First-principles data

HSE06 ΔSCF on r2SCAN+rVV10 geometries gives a surface Ti atom (bonded to 6 O; 1.5 Å below the adsorbate-free surface's top heavy atom) beside intact adsorbed Si(nPr)Cl3 on (001)-oriented anatase TiO2 after surface hydroxylation (4.7 × 10¹⁴ terminal OH groups/cm²) (0.78 nm⁻² coverage) (remark: its lab check passed, but had no case like this; the real surface's full reconstruction is left out; its calibration, in a metal, may not carry over; less sure, as electrons probably drifted into a level that the hole pulls down; less sure for a transition metal in a compound) a core-level Ti 2p3/2 binding energy (from the vacuum level of the adsorbate-free surface, calibrated to one measured line) of 463.63 eV.
r2SCAN molecular dynamics predicts that a primary knock-on nitrogen atom in GaN (gallium nitride) [P63mc] (wurtzite, PKA bonded to 4 Ga, 192-atom supercell at 0 K, launched toward a bonded neighbor about 3° off that bond axis, 3° from the direction to a bonded neighbor, 71° from the c axis, impact parameter 0.1 Å with the Ga atom 1.9 Å ahead, single trajectory at a PKA energy of 29.7 eV) has a potential energy over the perfect crystal's (at 2.78 fs) of 6.26 eV, a potential energy over the perfect crystal's (at 3.92 fs) of 15.23 eV, a potential energy over the perfect crystal's (at 5.14 fs) of 24.74 eV, a potential energy over the perfect crystal's (at 8.18 fs) of 8.23 eV, a potential energy over the perfect crystal's (at 11.39 fs) of 1.19 eV and a potential energy over the perfect crystal's (at 17.54 fs) of 4.79 eV.
r2SCAN+rVV10 gives H at an S vacancy near the interface of hexagonal BN with monolayer MoS2 (located in the single layer of MoS2, 1.5 Å off interface #1) (remark: one site in one model; includes a wider rearrangement of the stack; the same calculation in HSE06 missed its lab check) a transition level above valence band of monolayer MoS2 (+1/0) of 0.60 eV and a transition level above valence band of monolayer MoS2 (0/-1) of 1.24 eV.
HSE06-D3(BJ)//r2SCAN+rVV10 gives the reaction Si2H6(g) → SiH3* + SiH3* (dissociative adsorption) at the two atoms of one dimer (bare As and bare As) on bare AlAs(001)-c(4×4)β (the block's centre dimer, cell area 1.28 nm²) (remark: r2SCAN+rVV10 missed its lab check on barriers) an activation barrier (from the adsorbed state) of 1.81 eV, a transition-state energy (relative to the separated reactants) of 1.24 eV and an overall barrier (largest rise from any state to a later one) of 1.81 eV.
BEEF-vdW on rev-vdW-DF2 geometries predicts that an ordered monolayer of C6H6O (R-OH → RO* + ½ H2, R = phenyl) on bare Mo(110) (3.58 molecules per nm², 1 per cell) (remark: this kind of calculation missed its lab check; such changes were mostly too negative; a ring has leant over, and binds through its carbons) has a change in work function on coating of -1.04 eV.
HISS predicts that Be on Al's site next to a vacancy of N in wurtzite AlN [P63mc] (net spin 0 μB at charge 0 and 1 μB at charge -1) (remark: such barriers missed their lab check, and real ones can be far lower) has a Marcus capture barrier (electron capture at charge 0) of 0.00 eV.
HSE06 gives a Sc dopant on a Hf site neighboring a Sr dopant on a Hf site (ScHf–SrHf) in ordered Hf0.5Zr0.5O2 [Pc] (polar orthorhombic phase, Hf and Zr in alternate (001) planes, charge 0, spin 1/2, about C1 symmetry, nucleus: Sc with 7 O at 2.02 to 2.27 Å, part of the defect, 3.75 Å from the atom with the most spin) (remark: not checked against measurements; a lower, rearranged state exists) a quadrupole coupling eQVzz/h of ⁴⁵Sc of 20.3 MHz and a field-gradient asymmetry η of 0.38.
optB86b-vdW on r2SCAN geometries predicts that La diffusion by exchange with a vacancy in AlOs [Pm-3m] (substitutional on the Al site, paired with V_Al) (remark: not checked against measurements; an upper bound; activation energies built on it missed their lab check) has a migration barrier (in all three dimensions) of 4.45 eV and a top of the highest hop in which the guest moves (above the lowest guest-vacancy pair) of 2.40 eV.
PBEsol ΔSCF on r2SCAN+rVV10 geometries predicts that a surface Ir atom (bonded to 9 Ir, and to C of the adsorbate; 1.2 Å below the adsorbate-free surface's top heavy atom) beside intact adsorbed CH3 on p(2×2)-O/Ir(111) (0.25 ML, fcc hollow) (0.98 nm⁻² coverage) has a core-level Ir 4f7/2 binding energy (from the Fermi level, calibrated to one measured line) of 60.37 eV and a core-level Ir 4f7/2 binding-energy shift (relative to the substrate's own line) of -0.44 eV.
RPBE gives indium cluster containing 5 atoms, supported on silver(111) (lowest total energy among the structures sampled, no cluster-surface reaction) (remark: the same calculation in r2SCAN+rVV10 missed its lab check; a larger cell may hold a lower, longer shape) a binding energy per atom against isolated adatoms (positive if bound) of 0.22 eV, an energy to detach one atom as an isolated adatom of 0.38 eV, a binding energy per atom against free atoms (positive if bound) of 1.93 eV and an energy to split into adsorbed clusters of 3 and 2 atoms of 0.56 eV.
r2SCAN gives a Ga atom (bonded to 5 O; 2.55 Å from the defect) at an O vacancy holding one H (charge +1; as H on metal; the missing O was bonded to 1 In, 1 Ga and 1 Zn; nearest metals Zn at 1.8 Å, In at 2.0 Å, Ga at 2.5 Å, Ga at 3.3 Å and In at 3.7 Å) in amorphous InGaZnO4 quenched at 3 K/ps (remark: such values missed their lab check; a learned potential made the glass) a quadrupole coupling C_Q of ⁷¹Ga of 21.5 MHz and a field-gradient asymmetry η of 0.75.
r2SCAN+rVV10 gives the reaction Si-H* + Al(OMe)3 → Si-Al(OMe)2* + MeOH (ligand exchange on a hydrogen-ended surface) on Si(100)-(2×1):H (one H per dimer atom) (slab area 1.18 nm² per cell) a change in the cell's outward dipole (at the transition state, from the surface before the step) of 0.19 e Å, a Hirshfeld charge of the reacting Si atom (at the transition state) of -0.01 e, a Hirshfeld charge of the reacting H atom (at the transition state) of 0.03 e, a Hirshfeld charge of the reacting Al atom (at the transition state) of 0.50 e, a Hirshfeld charge of the reacting O atom (at the transition state) of -0.19 e and a change in the cell's outward dipole (after the step, with any gaseous product gone, from the surface before the step) of 0.09 e Å.
optB86b-vdW on r2SCAN geometries predicts that K diffusion by exchange with a vacancy in RuTi [Pm-3m] (substitutional on the Ru site, paired with V_Ru) (remark: not checked against measurements) has a solute-vacancy binding energy (positive if they attract) of 0.53 eV.
r2SCAN predicts that an O atom (bonded to 2 In and 1 Ga; 3.10 Å from the defect) at an O vacancy holding one H (charge +1; as H on metal; the missing O was bonded to 2 In and 2 Ga; nearest metals Ga at 1.9 Å, In at 2.3 Å, Ga at 2.5 Å, In at 2.8 Å and Ga at 3.6 Å) in amorphous multicomponent oxide with In, Ga and Zn cations in a mole ratio of 2:3:1 (remark: not checked against measurements; a learned potential made the glass; without the cell's charged background, about 0.2 eV higher per unit of positive charge; with the core hole its sign may differ) has an initial-state O 1s binding-energy shift (relative to its element's mean in the defect-free film) of -0.38 eV and an initial-state O 1s binding-energy shift (relative to the same atom without the defect) of 0.13 eV.
r2SCAN on HSE06 geometries gives C on O's site next to Ta on Hf's site in HfO2 [Pca21] (charge 0, spin 1/2, on the O site with 3 Hf at a mean 2.10 Å, about C1 symmetry, nucleus: Hf with 6 O at 2.04 to 2.27 Å and 1 C at 2.24 Å, 2.24 Å from the atom with the most spin) (remark: hardly checked against measurements for such a metal; this charge is never the stable one; the electron may be partly the host's own; the isotropic part lacks core polarization) an isotropic ¹⁷⁷Hf hyperfine coupling a of -15.9 MHz and an axial ¹⁷⁷Hf hyperfine coupling b (A∥ = a + 2b) of 0.80 MHz.
ωB97M-V/SMD//B3LYP-D4 with no outer waters gives the uncharged aqueous species [Mn(H3SiO4)(OH)(H2O)4] (octahedral, sextet, ligand bound by 1 O, protonated at O ×3; ligand, in any protonation state: silicate) an intrinsic atomic orbital charge on Mn of 1.43 e, an intrinsic atomic orbital charge on the H3SiO4 ligand of -0.94 e, an intrinsic atomic orbital charge on the hydroxide ligand of -0.70 e, a mean intrinsic atomic orbital charge per water ligand of 0.05 e, an intrinsic atomic orbital charge on the most positive H of 0.427 e and a spin population on Mn of 4.78.
r2SCAN+rVV10 predicts that the reaction Si2H6(g) → SiH3* + SiH3* (dissociative adsorption; SiH3 goes to the Ge atom and SiH3 to the B atom) at the two atoms of one dimer (bare Ge and bare B) on otherwise H-covered Ge(001)-2×1 (2.56 nm² cell) (remark: its electronic state is in doubt) has a length of the new Si-Ge bond in the product of 2.38 Å and a length of the new Si-B bond in the product of 2.00 Å.
r2SCAN molecular dynamics gives a primary knock-on nitrogen atom in Si2N2O (disilicon dinitride oxide) (sinoite (c < b < a), bonded to 3 Si, 200-atom model, 0 K, kick ~3° from a bond line, into that neighbour, 3° from aiming at a bonded neighbour, 167° off c, trajectory line 0.1 Å from the Si atom 1.7 Å ahead, 74 eV knock-on, one trajectory) a distance of the struck atom from its site (at 2.48 fs) of 0.74 Å, a distance of the struck atom from its site (at 3.66 fs) of 0.93 Å, a distance of the struck atom from its site (at 5.24 fs) of 0.89 Å, a distance of the struck atom from its site (at 8.16 fs) of 0.57 Å, a distance of the struck atom from its site (at 11.78 fs) of 0.34 Å and a distance of the struck atom from its site (at 17.74 fs) of 0.72 Å.
HSE06 ΔSCF on r2SCAN+rVV10 geometries predicts that a surface As atom (bonded to H and 3 Ga; 0.4 Å below the adsorbate-free surface's top heavy atom) beside the adsorbed product of the step H2 → H* + H* (H2 dissociates at a bond to H) on bare GaAs(110) (coverage 0.74 per nm²) (remark: its lab check passed, but had no case like this; the product may have lower forms) has a core-level As 3d5/2 binding-energy shift (relative to the substrate's own line) of 0.68 eV.
HSE06 ΔSCF on r2SCAN geometries gives C on Si's site next to Si on C's site in 4H-SiC [P63mc] (4H polytype, charge 0, on the Si site with 4 C at 1.88 to 1.89 Å and the C site with 4 Si at 1.88 to 1.90 Å, atom: C with 3 C at 1.65 to 1.66 Å and 1 Si at 1.85 Å, part of the defect) (remark: such values missed their lab check) a core-level C 1s binding-energy shift (relative to the mean over C's sites in the perfect crystal) of 2.33 eV.
RPBE gives interstitial N next to a vacancy of Sc in ScSi [Cmcm] (remark: not checked against measurements; probably only metastable against splitting into two defects) a formation energy relative to that of N's most stable site (extreme Sc-rich limit, where a native defect costs no energy) of 5.03 eV, a formation energy relative to that of N's most stable site (extreme Si-rich limit, where a native defect costs no energy) of 0.86 eV and a formation energy relative to that of N's most stable site (chemical potentials midway between their two extremes) of 2.49 eV.
PBEsol on HSE06 geometries gives a Si dopant on a La site neighboring an O-site vacancy (SiLa–VO) in hexagonal lanthanum oxide (charge 0, spin 1/2, on the O site with 4 La at a mean 2.39 Å, about Cs symmetry, nucleus: La with 6 O at 2.38 to 2.76 Å, with the most spin, mean of 2 alike) (remark: hardly checked against measurements for such a metal; this charge is never the stable one; the orbital term is left out, and may be large; the isotropic part lacks core polarization) an isotropic ¹³⁹La hyperfine coupling a of 104 MHz and an axial ¹³⁹La hyperfine coupling b (A∥ = a + 2b) of 15.5 MHz.
ωB97M-V/SMD//B3LYP-D4 predicts that the aqueous cleavage of the W-O bond of WO2(OH)-OWO2OH (a cluster model of WO3) by OH⁻ (2 further explicit waters, etchant at 1 mol/L, hydrolysis) (remark: this method missed its lab check; includes the metal's uptake of water; the metal may hold too few waters; forms with a further bridge, which can be much lower, were left out) has an electronic energy of the reactant complex relative to the separated reactants of -209.7 kJ/mol.
r2SCAN on r2SCAN+rVV10 geometries gives a Cl atom (bonded to Si, and to Cu of the surface; one of 2 alike) of intact adsorbed SiCl3 on bare Cu(111) (coverage 1.14 per nm²) a Bader charge of Cl (ground state) of -0.73 e, a Bader charge of Cl (with the core hole, counting its charge) of -0.08 e and an adsorbate's gain of Bader electrons with the core hole (which overstates the charge transfer) of 0.57.